c-trizirconium tetranitride by r2SCAN => electronic permittivity 11.2, ionic permittivity 32.8, refractive index 3.35, birefringence 0.000, reflectance below the gap 0.292, electronic polarisability 14.4 Å³ per formula unit [observed: Zr3N4 (phase not stated): refractive index 3.2]
HP2-SiS2 in P21/c by HSE06 => electronic permittivity 4.32, refractive index 2.08, birefringence 0.097, reflectance below the gap 0.123, electronic polarisability 8.57 Å³ per formula unit
aeschynite-type CrO6WY by r2SCAN+U and HSE06 => electronic permittivity 4.77, ionic permittivity 12.6, refractive index 2.19, birefringence 0.093, reflectance below the gap 0.138, electronic polarisability 13.7 Å³ per formula unit
zinc tetraphosphide in P21/c by r2SCAN (remark: has imaginary modes) => electronic permittivity 12.8, refractive index 3.58, birefringence 0.301, reflectance below the gap 0.318, electronic polarisability 17.5 Å³ per formula unit, highest polar longitudinal frequency 473 cm-1
zirconium(IV) molybdate in C2/m by r2SCAN and r2SCAN+rVV10 => electronic permittivity 4.22, ionic permittivity 12.9, refractive index 2.05, birefringence 0.189, reflectance below the gap 0.119, electronic polarisability 19.4 Å³ per formula unit
MnMoN4Sr2 in Pmmn by r2SCAN and HSE06 => electronic permittivity 6.13, ionic permittivity 10.3, refractive index 2.48, birefringence 0.245, reflectance below the gap 0.180, electronic polarisability 19.1 Å³ per formula unit
Ba3O4Zn in R-3c by HSE06 => electronic permittivity 3.73, refractive index 1.93, birefringence 0.036, reflectance below the gap 0.101, electronic polarisability 17.0 Å³ per formula unit
BaCoO5Sr2 in I4/mcm by r2SCAN+U and HSE06 => electronic permittivity 4.29, ionic permittivity 13.8, refractive index 2.07, birefringence 0.143, reflectance below the gap 0.122, electronic polarisability 17.3 Å³ per formula unit
CdI2-type platinic oxide by r2SCAN and r2SCAN+rVV10 => electronic permittivity 7.96, ionic permittivity 2.35, refractive index 2.82, birefringence 1.227, reflectance below the gap 0.227, electronic polarisability 5.67 Å³ per formula unit
Al2O5Sr2 in Ima2 by HSE06 => electronic permittivity 3.19, refractive index 1.79, birefringence 0.017, reflectance below the gap 0.080, electronic polarisability 11.3 Å³ per formula unit
Ca2N2Zn in I4/mmm by HSE06 => electronic permittivity 5.26, refractive index 2.29, birefringence 0.335, reflectance below the gap 0.154, electronic polarisability 11.2 Å³ per formula unit
BiCu2GaSe4 in I-42m by r2SCAN and r2SCAN+rVV10 => electronic permittivity 10.7, ionic permittivity 4.95, refractive index 3.27, birefringence 0.209, reflectance below the gap 0.282, electronic polarisability 35.3 Å³ per formula unit
BaBeLa2O5 in P21/c by HSE06 => electronic permittivity 4.13, refractive index 2.03, birefringence 0.033, reflectance below the gap 0.116, electronic polarisability 15.5 Å³ per formula unit
ErKP2S7 in P21/c by HSE06 => electronic permittivity 4.41, refractive index 2.10, birefringence 0.253, reflectance below the gap 0.126, electronic polarisability 33.7 Å³ per formula unit
BaCu2SiS4 in I222 by r2SCAN => electronic permittivity 5.55, refractive index 2.36, birefringence 0.120, reflectance below the gap 0.163, electronic polarisability 25.7 Å³ per formula unit, highest polar longitudinal frequency 526 cm-1
Hf3O3N2 in Cm by r2SCAN => electronic permittivity 5.04, ionic permittivity 11.9, refractive index 2.25, birefringence 0.220, reflectance below the gap 0.147, electronic polarisability 15.3 Å³ per formula unit